| Compound | Space group | System | Theory | Theoretical smallest direct gap [eV] |
|---|---|---|---|---|
| ZnGe3O4 | Pmm2 | - | r2SCAN | 2.141 |
| hexagonal MgMoN2 | P63/mmc | 6 GPa | HSE06 | 2.401 |
| alpha-SrSiO3 | C2/c | +1.6% biaxial strain in the (100) plane | LDA | 4.501 |
| CaMg5As4 | P-3m1 | - | LDA | 1.270 |